First-principles data

Task: estimate the HSE06 on r²SCAN geometries result for an O atom (bonded to 4 In; 2.60 Å from the defect) at an O vacancy (charge +2; the missing O was bonded to 4 In; nearest metals In at 2.2 Å, In at 2.5 Å, In at 2.5 Å, In at 2.6 Å and In at 3.1 Å) in In-Ga-Zn oxide (amorphous, 4:1:1 metal atomic ratio) (remark: such values missed their lab check; a learned potential made the glass).
Answer: C_Q (e²qQ/h) of ¹⁷O -2.51 MHz

Task: estimate the transition-state theory on rev-vdW-DF2//r²SCAN+rVV10 result for the reaction SiCl2(g) + H* → SiHCl2* (insertion in a surface bond) at a surface Si atom on H-saturated 3C-SiC(001) (2×1) surface (slab model with a 1.52 nm² lateral cell) (remark: not checked against measurements).
Answer: lg(r/s⁻¹) per free surface site, gas → TS, 1 Torr, 1100 °C 0.3, lg(r/s⁻¹) per free surface site, gas → TS, 1 Torr, 1350 °C 0.6, lg(r/s⁻¹) per free surface site, gas → TS, 1 Torr, 1600 °C 0.8 and common logarithm of the rate constant in s⁻¹ for the adsorbed reactant to cross the barrier at 1100 °C 9.6

Task: estimate the hybrid DFT (HSE06) result for a substitutional Al impurity at the Hf site neighboring a substitutional Ti impurity at the Hf site in HZO (space group Pc) (polar orthorhombic phase, Hf and Zr in alternate (001) planes, charge -2, spin 1/2, about C1 symmetry, nucleus: Zr with 7 O at 2.05 to 2.24 Å, 3.39 Å from the atom with the most spin).
Answer: Voronoi atomic spin population ρ 0.003 electrons, PAW-sphere s spin population of the atom 0.001 electrons and d contribution to the site's PAW-sphere spin magnetisation 0.002 electrons

Q: What does LAK on r²SCAN geometries give for an O atom (bonded to 1 In, 2 Ga and 1 Zn; 2.83 Å from the defect) at an O vacancy holding one H (charge -1; as H on metal; the missing O was bonded to 2 In, 1 Ga and 1 Zn; nearest metals Ga at 2.1 Å, In at 2.1 Å, Zn at 2.5 Å, In at 2.5 Å and In at 3.6 Å) in amorphous In-Ga-Zn oxide (In:Ga:Zn = 3:2:1) (remark: such values missed their lab check; a learned potential made the glass; metals trap two of the electrons, and in HSE06 such forms are almost never as stable as charge +1; includes a lasting rearrangement of the glass)?
A: The C_Q (e²qQ/h) of ¹⁷O is 2.89 MHz.

Q: What does DFT (LDA) give for a charge-neutral 180° DW in monolayer NbOI2-type TiOBr2 (started between two chains, two walls per 2 cells) (remark: not checked against measurements; the wall may be at a saddle, and functionals differ widely)?
A: The DW energy E_DW (negative if the striped state is preferred) is 0.46 meV/Å and the max. polar off-centering between DWs divided by the monodomain value is 0.99.

Task: estimate the PBEsol ΔSCF on r²SCAN+rVV10 geometries result for a Cl atom (bonded to Al of the surface) of the adsorbed product of the step WCl5 → WCl4* + Cl* on pristine aluminum (111) substrate (coverage = 0.91/nm2) (remark: its lab check passed, but had no case like this; the product may have lower forms).
Answer: Cl 2p3/2 core-level binding energy relative to E_F (calibrated against one experimental peak) 198.11 eV

Task: estimate the rev-vdW-DF2 result for Mo in place of one Ta atom 4.2 Å below the Si-terminated TaSi2(10-12) surface.
Answer: closest molybdenum–tantalum contact distance 3.21 angstrom

Q: What does r²SCAN on HSE06 geometries give for a substitutional Si impurity at the Hf site neighboring H at an interstitial site in ferroelectric orthorhombic hafnium oxide (charge 0, spin 1/2, about C1 symmetry, nucleus: Si with 3 O at 1.64 to 1.66 Å and 1 H at 1.88 Å, part of the defect and with the most spin) (remark: this charge is never the stable one; the electron may be partly the host's own)?
A: The Voronoi atomic spin population ρ is 0.389 electrons.

Task: estimate the HSE06 on r²SCAN+rVV10 geometries result for polar orthorhombic (Pca21) HfO2 with Gd on 6.25% of the cation sites and compensating vacancies on 1.56% of the O sites ((111) film at -3% biaxial strain, one quasi-random Hf30Gd2O63 cell, uniform polarization reversal with oxygen crossing the cation planes, through Pbcm) (remark: not checked against measurements).
Answer: polarisation switching barrier 161.6 meV per formula unit

Task: estimate the PBEsol on HSE06 geometries result for a substitutional F impurity at the O site neighboring a substitutional Ti impurity at the Hf site in zircon-type hafnium silicate (charge -1, spin 1, about Cs symmetry, nucleus: Ti with 7 O at 2.11 to 2.36 Å, part of the defect and with the most spin).
Answer: Voronoi atomic spin population ρ 1.596 electrons

Task: estimate the rev-vdW-DF2 result for an ordered monolayer of the phosphonic acid C18H39O3P (R-PO(OH)2 → RPO3H* + H*, R = octadecyl, H* on a surface anion) on bare rutile GeO2(110) (Γ = 3.74 molecules nm⁻², 2/cell) (remark: sensitive to the slab's thickness; protons moved, so the layer isn't quite the equation's product).
Answer: number of gauche defects in the chains 0 per cell, ⟨N_bonds⟩ (molecule–surface) 1.5 per molecule and mean bond length between adsorbate O and surface Ge 2.01 angstrom

Task: estimate the hybrid DFT (HSE06) result for Pd at an interstitial site in 2H-molybdenum diselenide.
Answer: Pd–Se nearest-neighbour bond length for charge 0 2.33 angstrom

Task: estimate the rev-vdW-DF2 result for an ordered monolayer of C6H6O (R-OH → RO* + H*, R = phenyl, H* on a surface anion) on clean GaN(10-10) surface (Γ = 4.06 molecules nm⁻², 2/cell) (remark: this kind of calculation missed its lab check; such changes were mostly too negative).
Answer: work function change upon coating (vacuum level shift, no band bending) -0.41 eV

Task: estimate the HSE06-D3(BJ)//r²SCAN+rVV10 with a CCSD(T) cluster correction result for the reaction N-H* + AlH3(NMe3) → N-AlH2(NMe3)* + H2 (first ligand exchange) on (0001)-oriented beta-Si3N4 with surface concentrations of 6.0 NH2/nm2 and 6.0 NH/nm2 (simulation box cross-sectional area: 1.50 nm2) (remark: not checked against measurements).
Answer: pre-reaction adsorption energy (negative = energetically favorable) -0.85 eV, E_rxn (non-interacting reactants to non-interacting products) -1.18 eV, pre-desorption reaction energy E_rxn (vs. separated reactants) -1.24 eV and energy of desorption of the volatile reaction product 0.06 eV

Q: What does r²SCAN+rVV10//rev-vdW-DF2 give for the reaction Cu(hfac)(cod)* → Cu(cyclo[CCH2CH2CHCHCH2CH2CH])(hfac)* + H* on Al-terminated θ-CuAl2(001) precovered with 15.9 Al per nm² (1.83 nm² cell, cod: 1,5-cyclooctadiene, hfac: hexafluoroacetylacetonate) (remark: the same calculation in rev-vdW-DF2 missed its lab check on clean surfaces' barriers; the surface itself rearranges; the clean surface was searched harder than the layer; it binds differently on the clean surface)?
A: The change in transition-state energy from the clean surface, with both energies relative to the gas is 0.28 eV.

Q: What does RPBE//r²SCAN+rVV10 give for originally adsorbate-free Si(111) in the (2×2) adatom/rest-atom reconstruction, with 10.4 Cl nm⁻² added by adsorption (periodic surface cell, 1.53 nm² in area) (remark: a rebuilt layer, which a real surface needn't reach; r2SCAN+rVV10 missed its lab check on level shifts)?
A: The vacuum-level shift ΔE_vac from the unmodified surface, with the slab-interior potential as reference is 0.95 eV.

Q: What does HSE06 (relaxed in HSE06) give for interstitial O in amorphous InGaZnO4 (at a site where it rests at charge 0 as a peroxide ion, with O bonded to Ga at 1.95 Å, Ga at 2.16 Å, and O bonded to Zn at 1.99 Å, Ga at 2.03 Å) (remark: a learned potential made the glass; not checked against measurements, and a related check on crystals missed; the RPA puts such levels lower in energy; one site in one model; includes a lasting rearrangement of the glass)?
A: The trap depth E_c − E_t (0/2-) is 0.64 eV.

Q: What does r²SCAN+rVV10//rev-vdW-DF2 give for the reaction Al(iPr-amd)(CH3)* → Al(iPr-amd)* + CH3* on Al-terminated NiAl(100) (iPr-amd: N,N'-diisopropylacetamidinate) (remark: this method puts whole depositions too far uphill)?
A: The reaction energy for separately adsorbed reactants and products is 0.01 eV.

Q: What does harmonic transition-state theory on RPBE//rev-vdW-DF2 give for the reaction SiH3CH3* → CH3* + SiH3* on Si-terminated PtSi(011) (axes b < a < c) precovered with 4.4 PF3 per nm² (slab area 1.58 × 10⁻¹⁴ cm² per cell) (remark: the layer rearranges into a lower form than its reference; counts from the reactant's rearranged layer; the search may have missed a lower arrangement of the layer; the reactant is unbound in this method, so this means little)?
A: The log10 k_f(200 °C) in s⁻¹ is -9.0, the log10 k_f(300 °C) in s⁻¹ is -5.6 and the log10 k_f(400 °C) in s⁻¹ is -3.3.

Q: What does DFT (PBEsol) give for wz-ZnO:Li,Al with 25% Li and 25% Al as percentages of all cation sites (zero pressure, single Zn24Li12Al12O48 SQS realization, uniform (no nucleation or domain walls) switching through the layered hexagonal structure) (remark: not checked against measurements)?
A: The polarisation switching barrier is 58.1 meV per formula unit, the energy of the switched state referenced to the as-built state, dopants staying on the same sites is 2.1 meV per formula unit and the P_sp (half the switching charge along c) is 85.7 μC/cm2.

Task: estimate the harmonic transition-state theory on optB88-vdW//rev-vdW-DF2 result for the reaction MoH2Cp2* + H* → MoH2(Cp)* + CpH* on Si-terminated tetragonal MoSi2(112) precovered with 7.3 H per nm² (slab area 1.65 × 10⁻¹⁴ cm² per cell) (remark: the same calculation in rev-vdW-DF2 missed its lab check on clean surfaces' barriers; the surface itself rearranges; the path may rise further; only an estimate, as no saddle converged; may be too fast, as any rise to the separated fragments isn't counted).
Answer: log10 of the forward rate constant in site⁻¹ s⁻¹ at 200 °C and unit coverages -4.9, log10 of the forward rate constant in site⁻¹ s⁻¹ at 300 °C and unit coverages -1.8 and log10 of the forward rate constant in site⁻¹ s⁻¹ at 400 °C and unit coverages 0.3

Task: estimate the hybrid DFT (HSE06) result for N_O defect near the interface between amorphous HfO2 and the amorphous InGaZn4O7 beneath it (d = 0.7 Å from interface 2 into a-HfO2, local coordination 3 × Hf) (remark: one site in one model; its depth differs with its charge).
Answer: net spin polarization N↑ − N↓ in charge state +5 0.00 μB, d(N–O), shortest bond of the N atom, q = +5 1.224 angstrom and q_IAO(N), charge state +5 0.32 e

Task: estimate the hybrid DFT (HSE06) result for C on Ge's site next to N on Ge's site in diamond-cubic Ge (space group Fd-3m) (at the measured lattice, charge 0, spin 1/2, about C3v symmetry, nucleus: Ge with 4 Ge at 2.44 to 2.50 Å, 3.88 Å from the atom with the most spin, mean of 6 alike) (remark: the isotropic part lacks core polarization).
Answer: smallest-magnitude principal value of the ⁷³Ge hyperfine tensor -3.10 MHz, intermediate-magnitude principal value of the ⁷³Ge hyperfine tensor -3.22 MHz and largest-magnitude principal value of the ⁷³Ge hyperfine tensor -4.58 MHz

Q: What does DFT (r2SCAN) give for a substitutional Hf impurity at the La site neighboring a substitutional Y impurity at the La site in hexagonal lanthanum oxide (most stable geometry for each charge state) (remark: not checked against measurements)?
A: The V_rel (q = 0) is -5.9 Å^3.

Task: estimate the DFT (PBEsol) result for V on In's site in zinc-blende InAs (space group F-43m) (neutral, 2 unpaired electrons) (remark: the host's gap nearly or wholly closes in this functional).
Answer: direction-independent on-site spring constant k of vanadium 10.5 eV/Å²

Task: estimate the harmonic transition-state theory on RPBE//rev-vdW-DF2 result for the reaction Ni(CH2CHCH2)(Cp)* → Ni(CH2CHCH)(Cp)* + H* on Ni/Si-terminated NiSi(111) precovered with 2.6 Si per nm² (slab area 1.16 × 10⁻¹⁴ cm² per cell) (remark: may be too fast, as any rise to the separated fragments isn't counted).
Answer: log10 k_f(200 °C) in s⁻¹ 1.5, log10 k_f(300 °C) in s⁻¹ 3.6 and log10 k_f(400 °C) in s⁻¹ 5.0

Task: estimate the optB88-vdW//rev-vdW-DF2 result for the reaction HCOOH* → HCOO* + H* on Ru(0001) precovered with 1.3 hfac per nm² (1.59 nm² cell, hfac: hexafluoroacetylacetonate) (remark: the same calculation in rev-vdW-DF2 missed its lab check on clean surfaces' barriers; an adsorbed state may be short-lived).
Answer: reaction barrier measured from the adsorbed reactant 0.58 eV

Task: estimate the optB86b-vdW on r²SCAN geometries result for a substitutional Cr impurity at the Rh site in rhodium aluminide (space group Pm-3m) (Δμ_i ≤ 0 and vacancy E_f ≥ 0 as the only bounds on the rich limits, no limits from other compounds) (remark: not checked against measurements).
Answer: Cr impurity formation energy in the Rh-rich limit, referenced to bulk Cr 2.21 eV and Cr impurity formation energy in the Al-rich limit, referenced to bulk Cr 0.48 eV

Task: estimate the PBE0-D3(BJ)/SMD//B3LYP-D4 result for the SiH2(OH)–AsH2 cluster model of As-doped silicon with its Si–As bond cleaved by NH2O⁻ in aqueous solution (3 extra explicit H2O, [etchant] = 1 M, associative pathway) (remark: this method missed its lab check).
Answer: ΔG‡ at 25 °C (maximum rise in G from the reactants or any prior minimum) 36.4 kJ/mol and log10(k_Eyring/s⁻¹) per bond at 25 °C with 1 mol/L etchant 6.4

Task: estimate the HISS result for interstitially incorporated H close to where the SiO2 film meets the 4H-SiC(11-20) substrate (4.3 Å into the amorphous SiO2 from interface 1, bonded to 1 O at charge +1, bonded to 1 Si at charge -1, Fermi level at the VBM of 4H-SiC, against H2 molecules) (remark: one site in one model; not checked against measurements).
Answer: defect formation energy in charge state -1 4.26 eV

Q: What does HSE06 on r²SCAN geometries give for an O atom (bonded to 3 Ga; 3.69 Å from the defect) at interstitial H (charge -1; as a hydroxyl; nearest metals Ga at 2.5 Å, Zn at 2.5 Å, Ga at 2.6 Å, Ga at 2.7 Å and Ga at 2.9 Å) in amorphous oxide of Ga and Zn in the atomic ratio 5:1 (remark: such values missed their lab check; a learned potential made the glass; metals trap two of the electrons)?
A: The C_Q (e²qQ/h) of ¹⁷O is 5.74 MHz.

Task: estimate the binary-encounter-Bethe (BEB) theory on G0W0 levels//ωB97X-D3(BJ) result for gaseous ZnH(NHtBu) (name: (tert-butylamido)hydridozinc) (remark: not checked against measurements).
Answer: total ionization cross section at an incident electron energy of 70 eV 17.4 Å², total ionization cross section at an incident electron energy of 100 eV 17.1 Å², total ionization cross section at an incident electron energy of 200 eV 14.1 Å², total ionization cross section at an incident electron energy of 500 eV 8.70 Å² and total ionization cross section at an incident electron energy of 1000 eV 5.43 Å²